First-principles data

Formula  Space group  System  Functional  Remark  Result
bulk solid LaCl3  P63/m  etch reaction LaCl3(s) + 2 NH3(g) → LaCl(NH2)2(g) + 2 HCl(g)  RPBE//r2SCAN+rVV10  only r2SCAN+rVV10 has a lab check's verdict  overall reaction energy per atom removed 4.27 eV
C_i near the SiO2/4H-SiC(0001) and (000-1) interfaces (structure model 3)  -  5.4 Å into the 4H-SiC from interface 2, the C face, (000-1), of 4H-SiC against SiO2, bonded to 1 C + 2 Si at charge +2, bonded to 4 Si at charge -2  hybrid DFT (HSE06)  one site in one model; the defect moves or rebonds away from this site; its depth differs with its charge; this method missed its lab check; includes rebonding  vertical level above valence band of 4H-SiC (charge -1 to -2) 3.70 eV; relaxation energy after the vertical transition (charge -1 to -2) 0.72 eV; vertical level above valence band of 4H-SiC (charge -2 to -1) 2.24 eV; relaxation energy after the vertical transition (charge -2 to -1) 0.74 eV; mass-weighted displacement ΔQ between the charge states (-1/-2) 9.3 amu^½ Å
decomposition of surface-bound Ru(CH2CHCHCH2)(CO)3 to surface-bound Ru(CH2CHCHCH)(CO)3 and H on Ru(0001) with 7.5 coadsorbed CO per nm²  -  1.59 nm² cell  RPBE//rev-vdW-DF2  -  energy of the transition state relative to the gas-phase reactant 2.13 eV
one Cl atom on free-standing monolayer 1H-WSe2 with one Se vacancy in the upper face  -  -  r2SCAN+rVV10  r2SCAN+rVV10 missed the one such barrier measured; bonds of the sheet break open; the atom probably desorbs more easily than it passes  barrier to pass through the sheet from where it lands (from above) 7.08 eV; barrier to pass through the sheet from where it lands (from below) 5.10 eV
bare Ge(100) p(2×2) surface with tilted dimers  -  C atom (bonded to 3 F and C) of intact adsorbed CF3COOH, coverage 0.78 per nm²  r2SCAN ΔSCF on r2SCAN+rVV10 geometries  less sure, as electrons probably drifted into a level that the hole pulls down  core-level C 1s binding energy (from the vacuum level of the adsorbate-free surface, calibrated to one measured line) 296.20 eV
wurtzite gallium mononitride  P63mc, No. 186  interstitial tantalum atom (Ta_i), charge +3, no free-carrier scattering, 1e20 defects/cm³, averaged over directions  r2SCAN + T-matrix and Boltzmann transport  this method missed its lab check on dopants that give free carriers; the defect's scattering is probably a little low  reduction of the lattice thermal conductivity at 300 K 80 %; added thermal resistivity at 300 K 17 m K/kW
aqueous HF + HCl etch step that breaks the Si-O bond of the SiO2 model cluster Si(OSiH3)3-OSiH3  -  3 further explicit waters, etchant at 1 mol/L, its parts already together, associative path  LC-ωPBE-D3(BJ)/SMD//B3LYP-D4  this method missed its lab check; in ωB97M-V/SMD it lies below a neighboring minimum, so is no barrier from that side  Gibbs energy of the second transition state relative to the separated reactants (H transfer, 25 °C) 63.3 kJ/mol
N-substituted 2H-MoTe2 (P63/mmc, 6.25% of the Te sublattice, 1.6×10²¹ dopants/cm³)  -  bulk layered crystal, periodic array of neutral dopants, at the undoped r2SCAN+rVV10 lattice, no spin-orbit coupling  LAK on r2SCAN+rVV10 geometries  not checked against measurements  energy of the conduction valley at K relative to the band edge (undoped host) 0.172 eV; depth of the valence valley at K below the valence band edge (undoped host) 0.025 eV
alpha-calcium difluoride  -  sodium-vacancy pair (Na_Ca–V_F), in its lowest form at each charge  DFT (r2SCAN)  the supercell may bias an open shell's anisotropy; not checked against measurements  lowest principal value of the elastic dipole (positive if it expands the crystal) (charge +1, Fermi level at the valence band top) -2.9 eV; middle principal value of the elastic dipole (positive if it expands the crystal) (charge +1, Fermi level at the valence band top) 1.8 eV; highest principal value of the elastic dipole (positive if it expands the crystal) (charge +1, Fermi level at the valence band top) 2.3 eV
uncoated RuAl(110) substrate  -  ordered monolayer of the phosphonic acid C11H23O3P (R-PO(OH)2 → RPO3H* + ½ H2, R = undec-10-enyl)  optB88-vdW on rev-vdW-DF2 geometries  not checked against measurements; r2SCAN+rVV10's magnetism here may be an artefact; a small difference, which magnifies errors  reaction energy per added molecule (on going from 3.19 to 3.99 per nm², negative if favourable) -3.0 eV
A-type lanthanum sesquioxide  -  hafnium-oxygen pair (Hf_La–O_i), charge -1, atom: O with 1 Hf at 1.95 Å, 1 O at 2.42 Å and 3 La at 2.52 to 2.53 Å, part of the defect  DFT (r2SCAN)  -  Bader charge of O (ground state) -1.31 e
an In dangling bond (backed by two P and one O) near the interface of Al2O3 on In-terminated InP(001)  -  0.4 Å into the InP from interface 2, the lower cation-terminated (001) face of InP against Al2O3, total charge +1, reaction: In-H + H in a bond of the channel → bare In + H2  DFT (r2SCAN)  one path at one site in one model; the bonds that change differ from those named; not checked against measurements  energy of the transition state relative to the neutral dangling bond alone, H2 in the gas and a hole at the valence edge of InP 0.20 eV; energy of the final state relative to the neutral dangling bond alone, H2 in the gas and a hole at the valence edge of InP -1.19 eV
anatase titanium(IV) oxide  -  yttrium-yttrium pair (Y_Ti–Y_Ti), charge -1, spin 1/2, about C1 symmetry, nucleus: O with 3 Ti at 1.91 to 2.01 Å, 2.59 Å from the atom with the most spin  PBEsol on HSE06 geometries  -  isotropic ¹⁷O hyperfine coupling a -11.0 MHz; axial ¹⁷O hyperfine coupling b (A∥ = a + 2b) -13.3 MHz; quadrupole coupling eQVzz/h of ¹⁷O 1.27 MHz; net spin on the atom (in its Voronoi cell) 0.084 electrons
amorphous SiO2 surface with OSiMe3 and OH densities of 2.1 and 2.1 nm⁻², respectively  -  O atom (in C4H8O; bonded to C, and to Si of the surface) of reacted butanal (turned into C5H11O (with CH3 from the slab, on Si)), coverage 0.69 per nm²  r2SCAN ΔSCF on r2SCAN+rVV10 geometries  not checked against measurements; one small patch, and a learned potential made the glass; the surface is metastable, as it has a lower form; other products may be lower  core-level O 1s binding-energy shift (relative to O bonded to C in gaseous butanal) -1.66 eV; initial-state part of the O 1s shift (relative to O bonded to C in gaseous butanal) -0.47 eV; final-state (screening) part of the O 1s shift (relative to O bonded to C in gaseous butanal) -1.19 eV
orthorhombic Hf0.5Zr0.5O2(100) slab supported on non-crystalline Al2O3  -  Al atom (bonded to 5 O at 1.80 to 1.90 Å; 2.3 Å from the defect's centre; 0.8 Å into the amorphous Al2O3 from the interface) at an O vacancy (charge 0; at the interface) in a stack  HSE06 ΔSCF  atoms' shifts narrowly missed their lab check; one small model of the interface; the alloy is an ordered stand-in; the frozen core made Al's shifts 12% off in test molecules  core-level Al 2p binding-energy shift (relative to the same atom without the defect) -0.07 eV
rutile SnO2  P42/mnm  S on O's site next to a vacancy of O, in the lowest form on its migration path  DFT (r2SCAN)  a rival form or path lies close; not checked against measurements  relaxation volume (charge +2, Fermi level at the valence band top) 11.8 Å³; relaxation volume (charge +2, Fermi level at the conduction band bottom) 28.9 Å³